Computed values

Mg on Si's site next to interstitial H in beta-Si3N4 (space group P63/m) (net spin 1 μB at charge 0 and 0 μB at charge -1, in a metastable form at charge 0) was studied in r²SCAN + one-dimensional multiphonon theory with HSE06 coupling (remark: depends on the cell's size; near or past the s-wave limit, so it only shows fast capture; such values missed their lab check badly, and real capture can be far faster), where its direct nonradiative multiphonon hole capture cross section at T = 300 K, initial charge state -1 equals 5e-13 cm².
Within PBE0-D4//rev-vdW-DF2, solid copper hexafluoroacetylacetonate, Cu(hfac)2 (molecular crystal, space group P-1, Z = 1 in the primitive cell) (remark: the same calculation in rev-vdW-DF2 missed its lab check on differences between like compounds; melting and decomposition are ignored; this method overstates metal-organics' vapor pressures, on average over tenfold; a very soft mode may overstate the entropy and pressure) is found to have a log10 of the vapor pressure in Pa at 0 °C of 0.1 and a log10 of the vapor pressure in Pa at 25 °C of 1.7.
Within r²SCAN+rVV10, one H2O molecule in amorphous ZnSnO3 network (at one cell's bottleneck, in a ring of 3 Sn, 2 Zn and 5 O atoms, centred 1.67 Å from the nearest atom of the undisturbed glass, closest contact H to O 1.27 Å, at the transition state) (remark: a learned potential made the glass; bonds of the glass change; for the intact gas, which may also react with the glass) is found to have a 7th highest harmonic vibrational wavenumber of the guest in the rigid glass of 580 1/cm and a 8th highest harmonic vibrational wavenumber of the guest in the rigid glass of 360 1/cm.
the gas-phase ion-pair formation e⁻ + Pt(CO)3(NMe3) → Pt(CO)3⁻ + NMe3⁺ + e⁻ was studied in ωB97M-V//ωB97X-D3(BJ) (remark: not checked against measurements), where its 0 K thermochemical threshold energy equals 6.99 eV.
Within rev-vdW-DF2, OH on Rh(111) with 1.3 hfac nm⁻² preadsorbed (1.57 nm² cell, hfac: hexafluoroacetylacetonate) (remark: this method missed its lab check on clean surfaces) is found to have a formation energy relative to H2O(g) and H2(g) of -0.19 eV.
Rh on Zr's site in HfZrO4 (space group Cmmm) was studied in HSE06, where its 0–0 transition energy for electron capture starting from charge state 0 equals 3.64 eV, its relaxation energy for electron capture in charge state 0 equals 0.87 eV, its mean phonon energy ħω for electron capture at q = 0 equals 80 meV, its Huang–Rhys factor S (lower bound, electron capture, q = 0) equals 10.9, its classical ΔEb for nonradiative electron capture at charge 0 equals 2.20 eV and its peak emission energy Eem for electron capture at charge 0 (if radiative) equals 2.77 eV.
Within HSE06-D3(BJ)//r²SCAN+rVV10, the ligand transfer O* + NbCl5 → O-NbCl4* + Cl*, which hands Cl to a top Al atom (originally bonded to 3 O) on bare a-Al2O3 (1.11 nm² supercell) (remark: not checked against measurements; a halogen has also taken the site of a surface O; one patch of a glass that a learned potential made) is found to have a reaction energy from the separated reactants to the product, at the best site found of -3.39 eV.
The recoil ejection of Hf from the surface of bare HfN(100) surface (Hf recoil perpendicular to and away from the surface, site 0.14 Å below the outermost atom, 5 Hf–N surface bonds, cell area 0.82 nm², 0 K) was studied in r2SCAN (remark: not checked against measurements), where its neutral Hf removal energy at frozen geometry equals 9.47 eV.
Within rev-vdW-DF2//r²SCAN+rVV10, the removal of one surface atom as SiBr(g) on initially bare 4H-SiC(11-20), after adsorbing 3.7 HBr per nm² (1.07 nm² cell) (remark: not checked against measurements; an upper bound) is found to have a lowest removal energy found among the sites, with any ligands supplied by the surface of 7.07 eV.
Within RPBE//rev-vdW-DF2, the decomposition of surface-bound CH3CH2OH to surface-bound CH3CHOH and H on Ru(0001) with 11.8 coadsorbed F atoms per nm² (supercell area of 1.02 nm²) (remark: includes a transfer of charge that depends on the cell, and is probably overstated) is found to have an Ea of the reverse step, with the products adsorbed apart as the reference of 2.33 eV.
gaseous Si(iPr)4 (name: tetraisopropylsilane) was studied in G0W0@ωB97X-D3(BJ)//ωB97X-D3(BJ), where its binding energy of occupied level 1, counted from the highest, with levels of like energy grouped equals 9.5 eV, its binding energy of occupied level 2, counted from the highest, with levels of like energy grouped equals 11.8 eV, its binding energy of occupied level 3, counted from the highest, with levels of like energy grouped equals 12.1 eV, its binding energy of occupied level 4, counted from the highest, with levels of like energy grouped equals 12.4 eV, its binding energy of occupied level 5, counted from the highest, with levels of like energy grouped equals 13.1 eV and its binding energy of occupied level 6, counted from the highest, with levels of like energy grouped equals 13.5 eV.
Within HSE06, a pair made of a substitutional carbon impurity at the oxygen site and lithium in an interstitial position in monoclinic HfO2 (charge 0, spin 1/2, on the O site with 4 Hf at a mean 2.20 Å, about C1 symmetry, nucleus: Li with 4 O at 1.83 to 2.16 Å, 1 C at 2.09 Å and 2 Hf at 2.44 to 2.55 Å, part of the defect, 2.09 Å from the atom with the most spin) is found to have a ⁷Li principal hyperfine coupling constant of smallest magnitude of -0.52 MHz, an A(⁷Li) principal value (middle in magnitude) of -5.19 MHz and a largest-magnitude principal component of the ⁷Li HFC tensor of -6.19 MHz.
Within HSE06 ΔSCF, an As atom (bonded to 1 Al at 2.38 Å, 1 As at 2.48 Å and 2 Ga at 2.48 to 2.53 Å; 2.5 Å from the defect's centre; 1.4 Å into the GaAs from the interface) at an As dangling bond (backed by two Ga and one As) (charge -1; 1.2 Å into the GaAs from the interface) in a stack of Al2O3 on the As-terminated (001) face of GaAs (remark: atoms' shifts narrowly missed their lab check; one small model of the interface) is found to have a ΔEB(As 3d) with respect to the mean EB inside the GaAs without the defect of -0.03 eV.
Within HSE06, a pair made of a substitutional scandium impurity at the gallium site and a vacancy on the gallium sublattice in GaN (q = -2, S = 1/2, approximately C1 symmetry) is found to have a N↑ − N↓ summed over all Ga atoms of -0.01 electrons, a N↑ − N↓ summed over all N atoms of 1.01 electrons and a N↑ − N↓ summed over all Sc atoms of 0.00 electrons.
Ti substituting for Al at the Σ11 (113)[1-10] symmetric tilt grain boundary in L12 Al3Sc (0.9 solute atoms per nm²) was studied in r²SCAN + Landauer transport (remark: this method missed its lab check on pure metals' clean boundaries; the functionals differ widely on the added resistance; what a magnetic solute adds depends strongly on the functional; the functionals differ on the solute's moment; may not be converged), where its spin-up areal resistance equals 3.12 fΩ m² and its spin-down specific resistance equals 3.35 fΩ m².
A C atom (bonded to H and 2 C, and to Co of the surface; one of 2 alike) of intact adsorbed RuCp2 on bare Co(0001) (coverage 1.19 per nm²) was studied in r²SCAN on r²SCAN+rVV10 geometries (remark: partly dissociated, with a bond stretched by over 18%; at best metastable, as a reacted form is lower), where its C Bader charge (ground state) equals -0.11 e, its final-state Bader charge of C, including the core-hole charge equals -1.20 e, its extra electrons in the adsorbate's Bader volumes with the core hole relative to the ground state (overestimate of charge transfer) equals 0.92 and its full span of initial-state C 1s XPS shifts within the set of like atoms (highest − lowest) equals 0.32 eV.
monolayer PtS2 on a polar monolayer of CuBiP2S6 (√3×√3 on 1×1 cells, rotated by 30°, the polar layer strained to fit, the polar layer's dipole away from PtS2, which lies on its side without the Cu) was studied in HSE06 on r²SCAN+rVV10 geometries (remark: not checked against measurements), where its valence band maximum relative to the vacuum above (at 0.47 of the way from Γ to M in the supercell's folded zone) equals -6.682 eV, its share of the VBM partial charge density in layer 1 from the bottom equals 78 %, its share of the VBM partial charge density in layer 2 from the bottom equals 22 %, its conduction band minimum relative to the vacuum above (at 0.72 of the way from Γ to K in the supercell's folded zone) equals -4.367 eV, its wavefunction weight on layer 1 from the bottom at the conduction band edge Ec equals 4 % and its wavefunction weight on layer 2 from the bottom at the conduction band edge Ec equals 96 %.
An O atom (neighbours Zn at 2.05 Å (which has 5 O), In at 2.09 Å (6 O), Zn at 2.10 Å (5 O), In at 2.13 Å (6 O)) in a-InZnO (In:Zn = 2:1) (defect-free, melt-quenched sample 1, broadened by 1 eV, energy scale aligned to the experimental peak of ZnO) was studied in LAK with a full core hole on r²SCAN geometries (remark: such values missed their lab check; a learned potential made the glass), where its rising-edge energy at 0.25 Mb in the O K-edge absorption spectrum equals 531.62 eV, its centroid energy of the O K-edge absorption spectrum between 528 and 548 eV equals 538.31 eV, its photon energy of the 1st of 3 absorption maxima at the oxygen K edge equals 533.4 eV, its O K-edge photoabsorption peak location (no. 2 of 3) equals 535.5 eV and its O K-edge XAS peak energy E_peak (3rd of 3) equals 539.8 eV.
N-vacancy defect near the interface between SiO2 and GaN(1-100) (depth 1.7 Å in GaN from interface 1, 4 Ga nearest neighbours) was studied in r2SCAN (remark: one site in one model; shallow levels aren't counted; the defect moves or rebonds away from this site), where its stable charge state across the GaN band gap equals 1 e.
rock salt GaN with Be on 8.33% of the cation sites and Hf on 8.33% of the cation sites (stress-free, one quasi-random Ga40Be4Hf4N48 cell) was studied in r²SCAN+rVV10, where its cell volume divided by the number of cation sites equals 19.14 Å3.
the dissociation of adsorbed Al(C2H5)3Cl into adsorbed Al(C2H5)2Cl and C2H5 on the Al-terminated Ni2Al3(10-11) surface was studied in RPBE//rev-vdW-DF2, where its activation barrier relative to the adsorbed reactant equals 0.34 eV.
The band of the Mo-O stretch of O bonded to Mo (one mode per cell) at the reacting site after the step Si-H* + MoOCl4 → Si-MoOCl3* + HCl on Si(100)-(2×1) with the dangling bond of each dimer atom saturated by H (1.2 nm² surface cell) was studied in r²SCAN+rVV10 (remark: not checked against measurements; the product may have lower forms), where its IR intensity per cell with the field normal to the surface equals 0.1 km/mol.
Within r²SCAN+rVV10//rev-vdW-DF2, adsorbed MoF5 reacting with adsorbed Si to give adsorbed MoF4 plus adsorbed SiF on the Si-terminated (112) surface of tetragonal MoSi2 precovered with 16.9 Si per nm² (supercell area of 1.24 nm²) (remark: the same calculation in rev-vdW-DF2 missed its lab check on clean surfaces' barriers; the surface itself rearranges; the layer rearranges into a lower form than its reference; an adsorbed state may be short-lived; a ligand has nearly left the adsorbed molecule; the layer has a lower arrangement that the search missed) is found to have an activation energy Ea (reference: reactants adsorbed separately) of 0.45 eV.
Within ωB97M-V/SMD//B3LYP-D4, the aqueous cleavage of the Si-As bond of SiF3-AsH2 (a cluster model of arsenic-doped silicon) by HF (microsolvated by 3 extra waters, 1 mol/L etchant, associative route) (remark: this method missed its lab check; in ωB97M-V/SMD it lies below a neighboring minimum, so is no barrier from that side) is found to have a Gibbs free energy of the first transition state (Si-F bond formation and H transfer) relative to the separated reactants at 25 °C of 33.9 kJ/mol.
Within optB88-vdW//rev-vdW-DF2, the reaction MoHCp(CO)3* → MoCp(CO)3* + H* on Mo(110) precovered with 9.1 CO per nm² (supercell area of 1.75 nm²) (remark: the same calculation in rev-vdW-DF2 missed its lab check on clean surfaces' barriers) is found to have an activation barrier relative to the adsorbed reactant of 0.04 eV and a ΔEa,app (covered − clean), with gas-phase reference states of 1.28 eV.
Bi diffusion along the Σ3 (111)[1-10] symmetric tilt grain boundary in fcc Cu was studied in r2SCAN (remark: this method missed its lab check), where its migration energy of the Bi–vacancy pair on Cu sites along [1-10] equals 0.89 eV and its migration energy of the Bi–vacancy pair on Cu sites along [11-2] equals 0.89 eV.
a substrate-free ZrO2 film with a thickness of 6 cation layers, cut parallel to the (010) plane of the polar Pca21 crystal (polar axis [001], NH3-covered surfaces (2 NH3/27 Å² each)) was studied in one-shot HSE06 on r²SCAN+rVV10 orbitals and geometries (remark: not checked against measurements; sensitive to the arrangement of H; the k-mesh can miss a band edge), where its electron affinity from the bulk CBM, averaged over both surfaces equals -0.32 eV.
Within r2SCAN, a Ga atom (bonded to 4 O; to 5 O without the defect; 1.95 Å from the defect) at an O vacancy (charge 0; the missing O was bonded to 4 Ga; nearest metals Ga at 1.5 Å, Ga at 2.0 Å, Ga at 2.3 Å, Ga at 2.4 Å and Ga at 3.3 Å) in a-InGaO (In:Ga = 1:5) (remark: such values missed their lab check; a learned potential made the glass) is found to have a ⁷¹Ga quadrupole coupling constant (C_Q) of 13.6 MHz and an electric field gradient asymmetry parameter of 0.62.
The reaction O-Ge(OMe)3* + Te(SiMe3)2 → O-Ge(OMe)2(Te(SiMe3))* + SiMe3(OMe) (ligand swap with a co-reactant; following O-H* + Ge(OMe)4 → O-Ge(OMe)3* + MeOH; the grafted Ge is bonded to one O of the surface) on (101)-oriented alpha-cristobalite SiO2 with a silanol number of 4.9 OH/nm2 (all single silanols) (cell area 1.63 nm²) was studied in r²SCAN+rVV10 (remark: charges from the smooth valence density), where its Bader atomic charge on the reacting Ge centre at the saddle point equals 2.12 e, its Bader atomic charge on the reacting O centre at the saddle point equals -1.27 e, its Bader atomic charge on the reacting Te centre at the saddle point equals -0.58 e and its Bader atomic charge on the reacting Si centre at the saddle point equals 2.60 e.
Within HISS, a Ga dangling bond (backed by three N) with added Br near the interface of Si3N4 on the polar faces of GaN (0.6 Å into the GaN from interface 1, the Ga face, (0001), of GaN against Si3N4) (remark: one site in one model; a metastable level in HSE06; the glass itself may hold the carrier; a lower structure may be missing; the passivant also bonds to other atoms; the carrier is trapped on other atoms nearby; the same calculation in HSE06 missed its lab check) is found to have a thermodynamic charge transition level ε(+1/0) referenced to the GaN valence band maximum of 0.98 eV.
Within r²SCAN+rVV10, tetragonal (P42/nmc) Hf0.5Zr0.5O2 with Al on 12.5% of the cation sites and Mo on 6.25% of the cation sites (stress-free, one quasi-random Hf13Zr13Al4Mo2O64 cell) (remark: not checked against measurements; the tetragonal cell is distorted, and is tetragonal only on average) is found to have a one third of the trace of the optical dielectric tensor of 4.87.
H interstitial in amorphous In-Si-O (In:Si = 5:1) was studied in r²SCAN + transition-state theory (remark: a learned potential made the glass; the activation energy is too high, to judge by measurements on In-Ga-Zn oxides), where its SD over samples of the activation energy for defect diffusion (charge +1, 100–400 °C) equals 0.17 eV.